Calculated properties

O_P-doped InAlP2 (P-4m2) at 1.56% site fraction, 3.4×10²⁰ O/cm³, periodically doped ordered alloy, neutral impurities, r2SCAN cell parameters from before doping, excluding SOC; LAK on r²SCAN geometries (remark: not checked against measurements); share of the conduction band edge on O: 0.3 %; spin splitting of the conduction band edge (minority minus majority): 0.004 eV